DFT results

We ran r2SCAN+rVV10 on graphite(0001) with adsorbed CF2 (molecularly adsorbed at 0.77 per nm²) and found that its surface distortion energy is 0.00 eV, its adsorbate deformation energy is 0.00 eV, its adsorbate-surface interaction energy E_int at the adsorbed geometry is -0.23 eV, its non-local van der Waals contribution to the adsorption energy is -0.15 eV, its zero-point vibrational energy difference upon adsorption is 0.02 eV and its highest normal-mode wavenumber of the adsorbate in the harmonic approximation is 1191 1/cm.

We ran DFT (PBEsol) on Cu replacing Si at the coincidence-lattice interface between Ru(0001) and Si-terminated CoSi2(111) (one solute per 0.86 nm² of interface, lattice-matched at 7:13 surface cells with a 5.2° twist, mismatch strain of 2% and 2% taken up by Ru) (remark: the same calculation in r2SCAN missed its lab check; an idealized interface, with no sites tried inside the Ru; the conductor would break within itself first) and found that its change in Griffith work of interfacial separation per solute atom (Rice-Wang, negative if embrittling), solute on the CoSi2 fracture surface is 0.23 eV.

We ran r2SCAN+rVV10 on the reaction O-SiH2(NHtBu)* + MeOH → O-SiH2(OMe)* + tBuNH2 (co-reactant's ligand exchange; following O-H* + SiH2(NHtBu)2 → O-SiH2(NHtBu)* + tBuNH2; the grafted Si is bonded to one O of the surface) on α-cristobalite SiO2(101) with 4.9 single silanols per nm² (1.63 nm² cell) and found that its shift in the cell's dipole toward the vacuum after the step and purge of any gaseous product, referenced to the pre-step surface is 0.12 e Å.

We ran r2SCAN ΔSCF on r2SCAN+rVV10 geometries on a surface O atom (bonded to 2 Sn, and to Si of the adsorbate; level with the adsorbate-free surface's top heavy atom) beside reacted SiMe3Cl (split into C3H9Si (on O) and Cl (on Sn)) on pristine rutile SnO2(110) (adsorbate coverage of 0.78 per nm²) (remark: its lab check passed, but had no case like this; other products may be lower) and found that its BE(O 1s) relative to E_vac of the surface prior to adsorption (single-line experimental calibration) is 537.46 eV, its O 1s chemical shift referenced to the substrate's own O 1s line is 0.52 eV, its initial-state component of the O 1s binding energy shift with respect to the substrate line is 0.12 eV and its ΔBE_final(O 1s) vs. substrate peak is 0.40 eV.